Computed values

Q: What does LDA give for a (100) slab of orthorhombic CuSeY2 in Cmcm (3.9 Å film)?
A: The DOS within ~0.2 eV of EF is 1.119 states/eV per atom.

Q: What does SOGGA give for the (100) surface of MnB in Cmcm (5.8 Å film)?
A: The DOS within ~0.2 eV of EF is 0.789 states/eV per atom, the spin polarisation in the vicinity of the Fermi level is -26.78 % and the maximum local spin moment is 3.175 μB.

Task: estimate the BLYP result for a (10-10) slab of hexagonal AlFe3 in P63/mmc (8.8 Å film).
Answer: DOS within ~0.2 eV of EF 0.935 states/eV per atom, spin polarisation in the vicinity of the Fermi level -43.51 % and maximum local spin moment 2.447 μB

Task: estimate the MS-PBEl result for a (110) slab of cubic AlPdTiZn in F-43m (8.7 Å film).
Answer: DOS within ~0.2 eV of EF 0.449 states/eV per atom

Task: estimate the BEEF-vdW result for a (100) slab of tetragonal Mg7Sn in I4/mmm (11.2 Å film) (remark: doubtful).
Answer: DOS within ~0.2 eV of EF 0.483 states/eV per atom

Task: estimate the WC result for the (010) surface of Y2RhSi2 in C2/m (8.3 Å film).
Answer: DOS within ~0.2 eV of EF 0.756 states/eV per atom

Q: What does MGGAC give for a nanosheet of monoclinic In2S3Sb2Te3 in Pm (2 layers)?
A: The DOS within ~0.2 eV of EF is 0.151 states/eV per atom.

Q: What does r2SCAN+SOC give for a (001) slab of cubic Pd12W in Im-3 (7.3 Å film)?
A: The DOS within ~0.2 eV of EF is 0.980 states/eV per atom.

Task: estimate the HSE06 result for YRuSb2 in P4/nmm.
Answer: DOS within ~0.2 eV of EF 0.301 states/eV per atom

Task: estimate the OFR2 result for a (100) film of TiNi2Al5 (about 8 Å thick (on the ordered crystal's own axes), with Pt for the outermost Al).
Answer: DOS within ~0.2 eV of EF 0.779 states/eV per atom

Q: What does PBEsol give for the (101) surface of V5Pt4Ni in P4/mmm (7.9 Å film)?
A: The DOS within ~0.2 eV of EF is 1.153 states/eV per atom.

Task: estimate the OFR2 result for a (110) slab of tetragonal AlCa4Zn in P4/mmm (13.0 Å film) (remark: doubtful).
Answer: DOS within ~0.2 eV of EF 0.800 states/eV per atom

Task: estimate the HSE06 result for a (100) slab of orthorhombic MoNiSi in Pnma (6.0 Å film).
Answer: DOS within ~0.2 eV of EF 0.342 states/eV per atom

Q: What does WC give for rhombohedral Mo2V3 in R-3m?
A: The DOS within ~0.2 eV of EF is 0.856 states/eV per atom.

Task: estimate the LDA result for the (110) surface of TaCuZn2 in P4mm (7.9 Å film).
Answer: DOS within ~0.2 eV of EF 0.576 states/eV per atom

Q: What does HSE06 give for the (100) surface of In2Sn5 in Immm (6.7 Å film) (remark: doubtful)?
A: The DOS within ~0.2 eV of EF is 0.375 states/eV per atom.

Task: estimate the rMS-RPBEl result for tetragonal CN4Ti5 in I4/mmm.
Answer: DOS within ~0.2 eV of EF 0.373 states/eV per atom

Task: estimate the r2SCAN-L result for CaAuInGa in Cmc21.
Answer: DOS within ~0.2 eV of EF 0.323 states/eV per atom

Q: What does r2SCAN give for a (100) slab of tetragonal Ca2PSb2Sc2 in I4/mmm (9.7 Å film)?
A: The DOS within ~0.2 eV of EF is 0.638 states/eV per atom.

Q: What does r2SCAN+SOC give for a (010) slab of orthorhombic Pt6Zn5Zr in Cmmm (18.0 Å film)?
A: The DOS within ~0.2 eV of EF is 0.418 states/eV per atom.

Q: What does N12 give for a (010) slab of orthorhombic Mo3V in Immm (8.7 Å film) (remark: doubtful)?
A: The DOS within ~0.2 eV of EF is 0.827 states/eV per atom.

Q: What does HSE06 give for a (10-10)-oriented film of Al2In3Ti3 (about 13 Å thick (on the ordered crystal's own axes), with Sn for the outermost Al)?
A: The DOS within ~0.2 eV of EF is 0.419 states/eV per atom.

Task: estimate the r2SCAN result for the (11-20) surface of Sc2N in R-3m (8.0 Å film).
Answer: DOS within ~0.2 eV of EF 0.971 states/eV per atom

Task: estimate the AM05 result for a (11-20) slab of trigonal AlN2Ta in P3m1 (7.8 Å film).
Answer: DOS within ~0.2 eV of EF 0.311 states/eV per atom

Task: estimate the WC result for a (111) slab of L12 Rh3Ta in Pm-3m (17.8 Å film).
Answer: DOS within ~0.2 eV of EF 0.744 states/eV per atom

Q: What does PBEsol give for La2PtSi2 in C2/m?
A: The DOS within ~0.2 eV of EF is 0.587 states/eV per atom, the Hill-averaged shear modulus GH is 41.40 GPa, the Young's modulus (Voigt–Reuss–Hill average) is 106.1 GPa, the ν_VRH is 0.281, the isotropic aggregate VP is 4.195 km/s and the polycrystalline transverse sound velocity is 2.314 km/s.

Q: What does HSE06 give for Y3Se2 in R-3c?
A: The DOS within ~0.2 eV of EF is 0.613 states/eV per atom.

Task: estimate the r2SCAN+D3(BJ)+SOC result for a (110) slab of tetragonal AgAlCu2 in P4mm (4.3 Å film).
Answer: DOS within ~0.2 eV of EF 0.522 states/eV per atom

Q: What does r2SCAN+D3(BJ) give for a (001) slab of orthorhombic Ag5Sc6Sn in Immm (21.7 Å film)?
A: The DOS within ~0.2 eV of EF is 0.820 states/eV per atom.

Q: What does r2SCAN give for a (100) slab of tetragonal AgBaMg in I4/mmm (7.1 Å film)?
A: The DOS within ~0.2 eV of EF is 0.690 states/eV per atom.

Q: What does HSEsol+SOC give for a (100) slab of tetragonal Bi2HgSn2 in P4/mbm (4.3 Å film)?
A: The DOS within ~0.2 eV of EF is 0.141 states/eV per atom.

Task: estimate the PBEsol result for a (100) slab of orthorhombic GeNb8 in Fmmm (9.2 Å film).
Answer: DOS within ~0.2 eV of EF 1.134 states/eV per atom